Calculated properties

With r²SCAN, we obtain for an O vacancy in a sandwich of amorphous HfO2 between Ti3AlC(001) electrodes (5.3 Å from the electrode's outer plane at interface 2, in the amorphous HfO2, at a site bonded to 4 Hf, 7.2×10¹³ per cm²) (remark: one site in one model; not checked against measurements) an E_f at the electrode's EF (O2 molecule reference) of 6.92 eV, a scavenging energy for moving this site's O to an interstitial site inside the electrode (negative = favourable) of 2.55 eV, a ΔE(O at this site + existing V_C in electrode → O on the C site), negative if downhill of 1.06 eV and an energy to move O from this site to the nearer interface (negative if favorable) of 1.43 eV. With HSE06, we obtain for H interstitial in a stack of amorphous Al2O3 between two TiN(001) electrodes with 5.2 more O per nm² (2.5 Å from the electrode's outer plane at interface 1, 8.6×10¹³ per cm²) (remark: one site in one model; not checked against measurements) an E_f at the electrode's EF (H2 molecule reference) of -0.24 eV. Calculations on interstitial H in a stack of amorphous Al2O3 between Mo(110) electrodes (2.7 Å inside the electrode from interface 1, 8.9×10¹³ per cm²) with LAK (remark: one site in one model; not checked against measurements) yield an E_f at the electrode's EF (H2 molecule reference) of 0.48 eV. With HSE06, we obtain for a C vacancy in a stack of monoclinic HfO2(001) between TaC(001) electrodes (4.4 Å inside the electrode from interface 1, at a site bonded to 6 Ta, 7.5×10¹³ per cm²) (remark: one site in one model; not checked against measurements) a formation energy at the electrode's Fermi level (against graphite) of -0.04 eV. Calculations on vacant O site in a stack of non-crystalline HfO2 between Ru(0001) contacts (3.3 Å from the electrode's outer plane at interface 2, in the amorphous HfO2, at a site bonded to 3 Hf, 10.5×10¹³ per cm²) with LAK (remark: one site in one model; far spins add noise; not checked against measurements) yield an E_f at the electrode's EF (O2 molecule reference) of 4.51 eV, a scavenging energy for moving this site's O to an interstitial site inside the electrode (negative = favourable) of 5.61 eV and an energy to move O from this site to the nearer interface (negative if favorable) of 1.35 eV. Calculations on N substituting for O in an orthorhombic Hf0.5Zr0.5O2 stack between TiN(111) electrodes with 5.6 nm⁻² excess O (1.5 Å from the electrode's outer plane at interface 1, at a site bonded to 2 Hf + 3 Ti, 6.3×10¹³ per cm²) with PBEsol (remark: one site in one model; not checked against measurements) yield a formation energy with EF at the electrode Fermi level, relative to N2 and O2 molecules of 1.64 eV. Calculations on interstitial N in a stack of amorphous HfO2 between W(110) electrodes with 6.2 more O per nm² (1.3 Å from the electrode's outer plane at interface 1, 8.8×10¹³ per cm²) with r²SCAN (remark: one site in one model; includes a wider rearrangement of the stack; not checked against measurements) yield an E_f at the electrode's EF (N2 molecule reference) of -1.79 eV. With r²SCAN, we obtain for an O vacancy in a stack of amorphous HfO2 between Pt(111) electrodes (7.9 Å from the electrode's outer plane at interface 2, in the amorphous HfO2, at a site bonded to 3 Hf, 9.9×10¹³ per cm²) (remark: one site in one model; includes a wider rearrangement of the stack; a lone defect's would differ; not checked against measurements) an E_f at the electrode's EF (O2 molecule reference) of 3.71 eV, a scavenging energy for moving this site's O to an interstitial site inside the electrode (negative = favourable) of 4.73 eV and an energy to move O from this site to the nearer interface (negative if favorable) of 2.16 eV. Calculations on interstitial O in a stack of monoclinic HfO2(010) between Mo(110) electrodes with 5.6 more O per nm² (10.1 Å from the electrode's outer plane at interface 1, in the monoclinic HfO2, 9.4×10¹³ per cm²) with r²SCAN (remark: one site in one model; the defect moves or rebonds away from this site; includes a wider rearrangement of the stack; a lone defect's would differ; only one void was searched; not checked against measurements) yield an E_f at the electrode's EF (O2 molecule reference) of -1.64 eV. Calculations on V_O in TiN(001)/a-HfO2/TiN(001) with 5.2 additional O/nm² (6.1 Å from the electrode's outer plane at interface 1, in the amorphous HfO2, at a site bonded to 3 Hf, 8.6×10¹³ per cm²) with HSE06 (remark: one site in one model; includes a wider rearrangement of the stack; a lone defect's would differ; not checked against measurements) yield an E_f at the electrode's EF (O2 molecule reference) of 3.38 eV, a scavenging reaction energy, this site's O to an inner N site of the electrode with the N pushed interface-ward or into the interface, negative if favorable of 4.05 eV and an energy to move O from this site to the nearer interface (negative if favorable) of 1.83 eV. With HSE06, we obtain for V_O defect in a stack of m-ZrO2(010) sandwiched between TiN(001) electrodes, with added O at an areal density of 5.5 nm⁻² (6.7 Å from the electrode's outer plane at interface 1, in the monoclinic ZrO2, at a site bonded to 3 Zr, 9.2×10¹³ per cm²) (remark: one site in one model; a lone defect's would differ; far spins add noise; not checked against measurements) an E_f at the electrode's EF (O2 molecule reference) of 5.47 eV, a scavenging reaction energy, this site's O to an inner N site of the electrode with the N pushed interface-ward or into the interface, negative if favorable of 4.55 eV, a ΔE(O at this site + existing V_N in electrode → O on the N site), negative if downhill of 1.02 eV and an energy to move O from this site to the nearer interface (negative if favorable) of 3.54 eV. With LAK, we obtain for a Ta vacancy in a stack of monoclinic HfO2(001) between TaN(001) electrodes (in the electrode's outer plane at interface 1, at a site bonded to 4 N + 1 O, 7.5×10¹³ per cm²) (remark: one site in one model; includes another atom's leaving its site; includes a wider rearrangement of the stack; not checked against measurements) a formation energy at the electrode's Fermi level (against bcc Ta) of -1.20 eV.